Calculated properties

Crystal & Symmetry & System & Method & Remark & Result & experiment \\
\hline
Li16Fe8CrB7O32 & P1 & - & r2SCAN+U & - & largest local moment 3.77 μB; Js 0.00 T & - \\
high-temperature clinoenstatite (MgSiO3) & C2/c & - & r2SCAN & - & shear modulus 68 GPa; Young's modulus E 172 GPa & MgSiO3 (perovskite, Pnma): shear modulus = 184.2 GPa (298 K, Voigt-Reuss-Hill average); MgSiO3 (phase not stated): Young's modulus = 90 GPa (ceramic) \\
Ni4SiB & Pnma & (114) surface plane & r2SCAN & - & r²SCAN ΔE_ads(H) -0.77 eV; r²SCAN ΔE_ads(N) -0.68 eV; r2SCAN-calculated ΔΔE_ads(H − N) -0.085 eV & - \\
Mn2Fe4Ga2H & P4/mmm & (001) surface plane & RPBE & on the Mn2H side of (001), next to Mn & dissociative chemisorption energy of CO2 with fragments on neighbouring sites at the RPBE level -0.78 eV & - \\
Ti2Mn3Ge & P63/mmc & (11-20) surface plane & r2SCAN & - & surface energy 1.7 J/m² & - \\
Ba4As3 & I-43d & (100) surface plane & r2SCAN+rVV10 & - & electron work function 2.3 eV & - \\
Pr3CuSi2 & Pnma & (001) surface plane & r2SCAN & - & electron work function 3.3 eV & - \\
Pd3Bi2S2 & I213 & - & r2SCAN+rVV10 & - & atomic volume 21 Å³ per atom & - \\